DFT results

Y3FeO6 [#146]
functional: HSE06
calculated energy band gap: 4.1 eV

CuInI2 [#140]
functional: HSE06
calculated energy band gap: 0.9 eV